First-principles data

PBEsol run on Ge finished: lattice constant a = 5.701 Å; vs experiment: a = 5.657 Å (diamond)
DD-RSH-CAM run on 3C-SiC (space group F-43m), Mn on Si's site (remark: less sure for a partly filled d or f shell; this method missed its lab check) finished: transition level above valence band (+1/0) = 1.03 eV, transition level below conduction band (+1/0) = 1.41 eV, transition level above valence band (0/-1) = 1.54 eV, transition level below conduction band (0/-1) = 0.90 eV, transition level above valence band (-1/-2) = 2.07 eV, transition level below conduction band (-1/-2) = 0.38 eV
CCSD(T)//ωB97X-D3(BJ) run on the gas-phase dissociation AsH2(SH) → AsH2 + SH (remark: not checked against measurements) finished: bond dissociation energy at 0 K = 2.51 eV
optB88-vdW//rev-vdW-DF2 run on hexagonal CuI (space group P6_3mc) (remark: not checked against measurements) finished: harmonic enthalpy of formation at 298 K (from solid Cu and I2 gas at 1 bar) = -0.366 eV/atom
PBE0-D3(BJ) on r2SCAN+rVV10 geometries run on a-SiO2 after densification, reaction Si-O + HF → Si-F + H-O of one molecule with one Si-O bond, mean of representative bonds, n = 3 (remark: barely checked against measurements; the glass is a bond-switching model; probably about 0.2 eV too low, to judge by coupled cluster on molecules; at some sites the attacked bond doesn't fully break) finished: transition-state energy (relative to the free gas and the empty glass) = 1.24 eV, activation barrier (from the molecule's lowest state beside the bond) = 1.01 eV
rev-vdW-DF2 run on monolayer PtS2 on a polar monolayer of α-In2Se3, 2×2 on √3×√3 cells, rotated by 30°, the polar layer strained to fit, the polar layer's dipole towards PtS2, which lies on its fourfold side (remark: not checked against measurements) finished: conduction band offset (PtS2's edge minus the polar layer's) = -0.121 eV, conduction band edge of PtS2 relative to the vacuum below the polar layer = -5.820 eV
ωB97M-V/C-PCM//B3LYP-D4 run on the aqueous cleavage of the Si-N bond of SiF3-NHSiH3 (a cluster model of silicon nitride) by H3PO4, 3 further explicit waters, etchant at 1 mol/L, associative path (remark: this method missed its lab check; ωB97M-V's Si-N barriers are far below those from measured etch rates) finished: Gibbs energy barrier at 25 °C (largest rise from the reactants or any minimum reached first) = 44.0 kJ/mol, log10 of the Eyring rate per bond in s⁻¹ (25 °C, 1 mol/L of etchant) = 5.1
PBEsol (partly with r2SCAN force constants) + T-matrix and Boltzmann transport run on ZnInGaO4 (space group R3m), V on Zn's site, ordered model, charge +3, no free-carrier scattering, 1e20 defects/cm³, averaged over directions (remark: the same calculation in r2SCAN missed its lab check on dopants that give free carriers; the defect's scattering is probably a little low; the real, disordered material conducts heat much less well) finished: lattice thermal conductivity at 300 K (free paths limited by boundaries to 20 nm) = 4.27 W/(m K), lattice thermal conductivity at 300 K (free paths limited by boundaries to 100 nm) = 6.80 W/(m K), lattice thermal conductivity at 300 K (free paths limited by boundaries to 1000 nm) = 11.3 W/(m K)
RPBE//rev-vdW-DF2 run on reaction H2* → 2 H* on Ir(111) precovered with 1.2 (MeCp) per nm², in-plane cell area 1.61 nm² (remark: a stray imaginary mode, so a lower structure may lie near; the saddle is mainly another motion than the bond's breaking) finished: activation barrier from the adsorbed reactant = 0.23 eV, reverse activation barrier from the separately adsorbed products = 0.79 eV, energy of the transition state relative to the gas-phase reactant = 0.25 eV
RPBE on rescaled r2SCAN geometries run on cubic NiAl (space group Pm-3m), unsupported (111) film with a thickness of 0.74 nm, made, ordered array of 7.1 chlorine adatoms per nm² on the upper face of 9 atomic layers ending in aluminum on both sides finished: density of states at the Fermi level (per atom of the conductor) = 0.587 states/(eV atom)
HSE06 run on Nb3In (space group Pm-3n), r2SCAN structure (remark: the lattice has imaginary phonons at 295 K in one or more functionals) finished: ballistic conductance per area (across the (001) plane) = 0.792 ×10¹⁵ S/m², ballistic conductance per area (across the (110) plane) = 0.834 ×10¹⁵ S/m², ballistic conductance per area (across the (111) plane) = 0.846 ×10¹⁵ S/m²
r2SCAN with half a core hole run on Ga2O3 with an amorphous structure, O atom (of those within 4 Å) whose 1s level changes most at an O vacancy (charge +2) (remark: such values missed their lab check; a learned potential made the glass; some sites aren't minima in HSE06; some sites include a lasting rearrangement of the glass) finished: onset of the O K-edge absorption (where the cross-section reaches 0.25 Mb, with 1 eV broadening, calibrated to ZnO's measured peak, mean over 16 sites) = 532.84 eV, onset of the O K-edge absorption (where the cross-section reaches 0.25 Mb, with 1 eV broadening, calibrated to ZnO's measured peak, lowest of 16 sites) = 532.07 eV, onset of the O K-edge absorption (where the cross-section reaches 0.25 Mb, with 1 eV broadening, calibrated to ZnO's measured peak, highest of 16 sites) = 533.51 eV, scatter (1σ) of the onset of the O K-edge absorption (over 16 sites) = 0.36 eV, centroid of the O K-edge absorption (over 528 to 548 eV, with 1 eV broadening, calibrated to ZnO's measured peak, mean over 16 sites) = 539.27 eV, centroid of the O K-edge absorption (over 528 to 548 eV, with 1 eV broadening, calibrated to ZnO's measured peak, lowest of 16 sites) = 538.92 eV
HSE06 on r2SCAN+rVV10 geometries run on polar orthorhombic (Pca21) ZrO2 with La on 6.25% of the cation sites, Ce on 3.12% of the cation sites and compensating vacancies on 1.56% of the O sites, stress-free, one quasi-random Zr29La2CeO63 cell, uniform polarization reversal with the polar and spacer layers swapping roles (remark: not checked against measurements) finished: switching barrier = 30.8 meV per formula unit
harmonic transition-state theory on r2SCAN+rVV10//rev-vdW-DF2 run on the reaction Ir(C2H5)(CO)3* → Ir(C2H4)(CO)3* + H* on Al/Ir-terminated IrAl(110) (remark: the same calculation in rev-vdW-DF2 missed its lab check on barriers) finished: log10 of the forward rate constant in s⁻¹ (200 °C) = 5.6, log10 of the forward rate constant in s⁻¹ (300 °C) = 6.7, log10 of the forward rate constant in s⁻¹ (400 °C) = 7.6, log10 of the backward rate constant in s⁻¹ (300 °C, per site at unit coverages) = 2.7
LC-ωPBE-D3(BJ)/SMD//B3LYP-D4 run on aqueous cleavage of the Ga-O bond of Ga(OH)2(H2O)-OIn(OH)2(H2O) (a cluster model of an oxide of In, Ga, Zn or Sn, such as IGZO or ITO) by HF with H3O⁺, 3 more waters included explicitly, 1 mol dm⁻³ etchant with its components already associated, metal first takes up the new ligand (remark: this method missed its lab check; the change with temperature is unreliable; the metal has fewer neighbors than in many solids, so may react far more easily than its film; the metal may hold too few waters; ωB97M-V's barriers on metals are below measured ones; forms with a further bridge, which can be much lower, were left out) finished: log10 of the Eyring rate per bond in s⁻¹ (80 °C, 1 mol/L of preassociated etchant) = 4.8
HSE06 on r2SCAN geometries run on amorphous In-Ga-Zn-O (In:Ga:Zn = 1:1:4), Zn atom (bonded to 4 O; 3.29 Å from the defect) at interstitial H (charge -1; as a hydroxyl; nearest metals Ga at 2.4 Å, Zn at 2.5 Å, Zn at 2.6 Å, Ga at 2.8 Å and Ga at 3.0 Å) (remark: such values missed their lab check; a learned potential made the glass; it may ionize in a larger cell; metals trap two of the electrons, and in HSE06 such forms are almost never as stable as charge +1) finished: quadrupole coupling C_Q of ⁶⁷Zn = 14.1 MHz